compound  space group  system  functional  remark  result
PtRh3Y4  P4/mmm, #123  Pt-site Al (AlPt), 1-in-4 replacement  OFR2  doubtful: it includes the strain energy of another functional's geometry  substitutional energy 1.8 eV
Y4N2Te3 (010)  C2/m, #12  t_film = 8.1 Å  hybrid DFT (HSE06)  -  computed E_g (direct) 1.985 eV